Q: What does r2SCAN give for the P(Ge)–H(i) pair in zinc-blende Si0.5Ge0.5 (F-43m) (an ordered alloy, charge 0, C3v symmetry, local vibrational mode: the 4th highest of 4, 2-fold degenerate)?
A: The harmonic wavenumber is 430 cm-1.

Task: estimate the optB88-vdW//rev-vdW-DF2 result for the reaction RuO(EtCp)* → Ru(EtCp)* + O* on Ru(10-11) (remark: the same calculation in rev-vdW-DF2 missed its lab check).
Answer: activation barrier from the adsorbed reactant 0.16 eV

Task: estimate the ωB97M-V/C-PCM//B3LYP-D4 result for the In-P bond-breaking step in wet etching of InP (modeled by the In(OH)2(H2O)-PH2 cluster) by liquid water (hydrolysis in pure H₂O, 4 explicit waters in addition to the reactants) (remark: this method missed its lab check; rough, as its top isn't a saddle; the metal has fewer neighbors than in many solids, so may react far more easily than its film; the metal may hold too few waters; ωB97M-V's barriers on metals are below measured ones).
Answer: Gibbs energy barrier at 25 °C (largest rise from the reactants or any minimum reached first) 136.4 kJ/mol and log10 of the Eyring rate per bond in s⁻¹ (25 °C, in pure water) -11.1

Task: estimate the RPBE//rev-vdW-DF2 result for adsorbed atomic I on Al-terminated RuAl(100) precovered with 20.5 × 10¹⁴ O atoms/cm² (supercell area of 1.07 nm²) (remark: the same calculation in rev-vdW-DF2 missed its lab check on clean surfaces; the surface itself rearranges; the layer rearranges into a lower form than its reference; may include a further rebuilding of the surface).
Answer: adsorption energy (negative if bound) -0.87 eV and change in adsorption energy from the clean surface (positive if weaker) 1.89 eV

Q: What does r2SCAN+rVV10 give for In/Ta co-substituted Pca2₁ HfO2 (In on 3.12% of cation sites, Ta on 3.12% of cation sites) (stress-free, Hf30InTaO64 SQS supercell, one configuration)?
A: The volume per cation site is 33.10 Å³ and the mean polar displacement of the anions from their fluorite sites is 0.286 Å.

Q: What does r2SCAN+rVV10 give for tetragonal (P42/nmc) Hf0.5Zr0.5O2 co-doped with Al on 3.12% and Y on 3.12% of the cation sites, with compensating vacancies on 1.56% of the O sites (stress-free, Hf15Zr15AlYO63 SQS supercell, one configuration) (remark: not checked against measurements)?
A: The shortest edge of the pseudocubic cell is 5.072 Å, the middle edge of the pseudocubic cell is 5.073 Å and the longest edge of the pseudocubic cell is 5.182 Å.

Q: What does rev-vdW-DF2 give for the reaction Pt(CH3C(O)CHC(CH2)O)* → Pt* + CH3C(O)CHC(CH2)O* on Si-terminated PtSi(011) (axes b < a < c) (remark: this method puts whole depositions too far uphill)?
A: The reaction energy (each species adsorbed separately) is -0.19 eV.

Q: What does r2SCAN+rVV10 on rescaled r2SCAN geometries give for carbon trapped by the osmium vacancy in OsAl (Pm-3m) (2 Al and 3 Os around C, counting Os vacancy formation relative to pure Os, C supplied by CH4 with loss of H2) (remark: not checked against measurements)?
A: The solution energy (without zero-point energy) is 4.18 eV and the solution energy (with zero-point energy from r2SCAN) is 3.64 eV.

Task: estimate the r2SCAN-D4//ωB97X-D3(BJ) result for the gas-phase dissociative electron attachment e⁻ + Sn(OH)(dmamp) → Sn(OH)⁻ + dmamp (dmamp: 1-dimethylamino-2-methyl-2-propoxo) (remark: not checked against measurements).
Answer: thermochemical threshold energy at 0 K 2.91 eV

Q: What does ωB97M-V//ωB97X-D3(BJ) give for the gas-phase dissociation P(iPr)Cl2⁻ → P(iPr)Cl + Cl⁻ (remark: not checked against measurements)?
A: The dissociation energy at 0 K is 0.85 eV.

Q: What does RPBE at r2SCAN's lattice give for the C(O)–Nb(Hf) pair in monoclinic HfO2 (P21/c) (charge +2, at a 3-fold site of O, C1 symmetry, local vibrational mode: the only one, mainly a stretch of O-C) (remark: its lab check passed, but had no case like this)?
A: The harmonic wavenumber is 960 cm-1.

Task: estimate the r2SCAN result for P42/nmc Hf0.5Zr0.5O2 containing 12.5 cation% Mo and compensating cation vacancies on 6.25% of the cation sites (stress-free, Zr14Hf12Mo4O64 SQS supercell, one configuration) (remark: not checked against measurements; the tetragonal cell is distorted, and is tetragonal only on average).
Answer: mean optical permittivity 5.04

Q: What does HSE06 (partly with r2SCAN force constants) + T-matrix and Boltzmann transport give for Na(Zn) in wurtzite ZnO (1E20 defects/cc, defect charge -1, free-carrier scattering off) (remark: the same calculation in r2SCAN missed its lab check on dopants that give free carriers)?
A: The mean phonon-defect scattering rate from the mass change alone (1.5 THz) is 0.30 ns⁻¹, the mean phonon-defect scattering rate from the mass change alone (2 THz) is 0.91 ns⁻¹, the mean phonon-defect scattering rate from the mass change alone (3 THz) is 6.6 ns⁻¹ and the mean phonon-defect scattering rate from the mass change alone (4 THz) is 22 ns⁻¹.

Q: What does scalar-relativistic r2SCAN give for an isolated neutral Ag–La atom pair (head-on approach along the lowest potential curve found, at the stated c.m. energy) (remark: not checked against measurements; r2SCAN's free La atom has a configuration that isn't the lowest in CCSD(T))?
A: The distance of closest approach (at 1 eV) is 2.099 Å, the distance of closest approach (at 3 eV) is 1.964 Å, the distance of closest approach (at 10 eV) is 1.735 Å, the distance of closest approach (at 30 eV) is 1.490 Å and the distance of closest approach (at 100 eV) is 1.215 Å.

Q: What does r2SCAN give for an O atom (bonded to 3 In and 1 Zn; to 2 In and 2 Zn without the defect; 2.86 Å from the defect) at an O vacancy holding one H (charge +1; as H on metal; the missing O was bonded to 4 In and 1 Zn; nearest metals Zn at 1.9 Å, In at 2.4 Å, In at 2.6 Å, In at 2.8 Å and In at 2.8 Å) in In-Zn-O in the amorphous phase (In:Zn at. ratio 5:1) (remark: not checked against measurements; a learned potential made the glass; without the cell's charged background, about 0.2 eV higher per unit of positive charge; with the core hole its sign may differ)?
A: The initial-state O 1s binding-energy shift (relative to its element's mean in the defect-free film) is -0.14 eV and the initial-state O 1s binding-energy shift (relative to the same atom without the defect) is -0.03 eV.

Q: What does HSE06 ΔSCF on r2SCAN geometries give for a Ga atom (neighbours O at 1.89, 1.93, 1.95, 2.07 and 2.31 Å; H at 1.70 Å; nearest metal In at 3.21 Å; 1.7 Å from the defect) at interstitial H (charge -1; as H on metal; nearest metals Ga at 1.7 Å, In at 2.0 Å, Ga at 2.7 Å, In at 3.3 Å and In at 3.3 Å) in In-Ga-O in the amorphous phase (In:Ga at. ratio 1:1) (remark: not checked against measurements; a learned potential made the glass; usually not the lowest form at this charge; without the cell's charged background, about 0.2 eV higher per unit of positive charge)?
A: The core-level Ga 2p binding-energy shift (relative to its element's mean in the defect-free film) is -0.40 eV.

Q: What does HSE06 give for a Si dangling bond (backed by two Si and one O) near the interface of SiO2 on Si0.75Ge0.25(001) strained to Si (0.8 Å into the Si0.75Ge0.25 from interface 2) (remark: one site in one model)?
A: The net spin moment (charge state +1) is 0.00 μB, the length of the Si atom's shortest bond, to O (charge state +1) is 1.59 Å and the intrinsic atomic orbital (IAO) charge of the Si atom (charge state +1) is 0.89 e.

Q: What does r2SCAN+rVV10 give for the reaction N-H* + HfCl4 → N-HfCl3* + HCl (first ligand exchange) on Si(100)-(2×1):NH2,H with one NH2 and one H per dimer and the NH2 groups aligned along one side of the row (1.18 nm² supercell)?
A: The zero-point correction to the activation barrier (from the adsorbed state) is -0.07 eV, the zero-point correction to the transition-state energy (relative to the separated reactants) is 0.04 eV, the zero-point correction to the adsorption energy before reaction is 0.11 eV and the zero-point correction to the reaction energy (from the separated reactants to the separated products) is -0.15 eV.

Task: estimate the LDA result for wurtzite ZnO containing 25 at.% strontium relative to total cations (stress-free, Zn36Sr12O48 SQS supercell, one configuration) (remark: not checked against measurements).
Answer: longitudinal sound speed along c at open circuit 5.52 km/s

Task: estimate the HSE06 result for B(i) in 4H-SiC (μ_tot(q = +3) = 0 μB, μ_tot(q = +2) = 1 μB, q = +3 in a metastable atomic configuration) (remark: such energies were too low in their lab check).
Answer: vertical emission energy if radiative (electron capture at charge +3) 1.88 eV, vertical photoionization energy (electron release from charge +2) 2.88 eV, vertical emission energy if radiative (hole capture at charge +2) 0.26 eV and vertical photoionization energy (hole release from charge +3) 1.26 eV

Q: What does RPBE on rescaled rev-vdW-DF2 geometries give for O incorporated interstitially just under the mixed Al–Ni termination of NiAl(110) (1.4 × 10¹⁴ O atoms/cm², most stable position in the 2.15–4.3 Å depth range) (remark: the same calculation in rev-vdW-DF2 missed its lab check on pure metals)?
A: The absorption energy (O taken from gaseous H2O minus H2, negative if exothermic) is 1.80 eV and the energy relative to O on the surface is 2.25 eV.

Q: What does r2SCAN-D4//ωB97X-D3(BJ) give for dissociative electron capture by gaseous ReCl2 to give ReCl⁻ and atomic chlorine (remark: not checked against measurements)?
A: The thermochemical threshold energy at 0 K is 3.18 eV.

Task: estimate the r2SCAN + Boltzmann transport with a constant mean free path result for LiPdGa2 (Fm-3m) (r2SCAN structure) (remark: not checked against measurements).
Answer: transverse orbital magnetoresistance Δρ/ρ (averaged over three axes, with field times mean free path at 100 T nm) 0.78 %, transverse orbital magnetoresistance Δρ/ρ (averaged over three axes, with field times mean free path at 1000 T nm) 20 %, longitudinal orbital magnetoresistance Δρ/ρ (averaged over three axes, with field times mean free path at 100 T nm) 0.64 % and longitudinal orbital magnetoresistance Δρ/ρ (averaged over three axes, with field times mean free path at 1000 T nm) 18 %

Q: What does scalar-relativistic Hartree-Fock give for an isolated pair of neutral La and Pt atoms (lowest electronic state found, spin-unrestricted) (remark: unlike r2SCAN's)?
A: The net number of unpaired spins (0.7 Å apart) is 5.

Q: What does r2SCAN + transition-state theory with r2SCAN vibrations give for Al3V (I4/mmm) (0.2 at.% excess Al, D022 structure) (remark: this method missed its lab check on diffusion in compounds; uses lower magnetic states in which it wasn't relaxed; a lower path may exist)?
A: The Arrhenius activation energy at 300 °C of the net-transport (not tracer) diffusivity of whole formula units (in the basal plane) is 3.77 eV, the log10 of the net-transport (not tracer) diffusivity of whole formula units in cm²/s at 100 °C (in the basal plane) is -52.1, the log10 of the net-transport (not tracer) diffusivity of whole formula units in cm²/s at 300 °C (in the basal plane) is -34.3, the log10 of the net-transport (not tracer) diffusivity of whole formula units in cm²/s at 400 °C (in the basal plane) is -29.4, the prefactor of the net-transport (not tracer) diffusivity of whole formula units (in the basal plane) is 0.07 cm²/s and the activation volume of the net-transport (not tracer) diffusivity of whole formula units (in the basal plane) is 0.47 atomic volumes.

Task: estimate the scalar-relativistic r2SCAN result for an isolated neutral N–Si atom pair (lowest unrestricted SCF solution located).
Answer: net number of unpaired spins (0.9 Å apart) 1, net number of unpaired spins (1 Å apart) 1, net number of unpaired spins (1.1 Å apart) 1, net number of unpaired spins (1.2 Å apart) 1, net number of unpaired spins (1.3 Å apart) 1 and net number of unpaired spins (1.4 Å apart) 1

Task: estimate the ωB97M-V/C-PCM//B3LYP-D4 result for Si nitride Si-N bond cleavage by HF2⁻ (Si(NH2)2F-NHSiH3 cluster, aqueous phase) (4 additional explicit waters, etchant concentration 1 mol/L, associative mechanism, alternative to the lowest-energy path located) (remark: this method missed its lab check; ωB97M-V's Si-N barriers are far below those from measured etch rates).
Answer: Gibbs energy barrier at 25 °C (largest rise from the reactants or any minimum reached first) 49.5 kJ/mol

Q: What does PBE0-D3(BJ)//ωB97X-D3(BJ) give for the gas-phase DEA channel Zn(NH2)2 + e⁻ → Zn(NH2) + NH2⁻ (remark: not checked against measurements)?
A: The thermochemical threshold energy at 0 K is 2.95 eV.

Task: estimate the r2SCAN result for interstitial Cl in amorphous In-Zn oxide (In:Zn = 1:3) (at a site where it rests at charge -1 as a chloride ion, with Cl bonded to Zn at 2.26 Å, Zn at 2.62 Å, Zn at 2.79 Å, In at 2.83 Å, Fermi level at the conduction band minimum, against ½Cl2) (remark: a learned potential made the glass; not checked against measurements; one site in one model; includes a lasting rearrangement of the glass).
Answer: formation energy (charge -1) -0.25 eV

Task: estimate the r2SCAN+rVV10//rev-vdW-DF2 result for the decomposition of *Al(CH3)3 to *Al(CH3)2 and *CH3 over Al-terminated θ-CuAl2(001) already covered by 21.9 Cu adatoms per nm² (supercell area of 1.46 nm²) (remark: the same calculation in rev-vdW-DF2 missed its lab check on clean surfaces' barriers; the surface itself rearranges; the layer rearranges into a lower form than its reference; an adsorbed state may be short-lived; the layer has a lower arrangement that the search missed; the barrier may be too high, as the path starts above the reactants' lowest state; counts from the reactant's rearranged layer; the top may be too high, as its layer is in a higher form than the reactant's; the layer is metastable; the products may have a lower form, or attract).
Answer: reverse activation barrier from the separately adsorbed products 0.36 eV

Q: What does rev-vdW-DF2 give for the reaction AlH(CH3)2* → AlH(CH3)* + CH3* on Al/Rh-terminated RhAl(110) (remark: this method missed its lab check; only an estimate, as no saddle converged)?
A: The energy of the transition state relative to the gas-phase reactant is -2.19 eV.

Task: estimate the LDA result for magnesium-doped ZrO2, monoclinic P21/c polymorph, 6.25% cation-site substitution, 3.12% of O sites vacant as compensation (stress-free, Zr30Mg2O62 SQS supercell, one configuration) (remark: not checked against measurements).
Answer: shortest edge of the pseudocubic cell 5.097 Å, middle edge of the pseudocubic cell 5.141 Å and longest edge of the pseudocubic cell 5.253 Å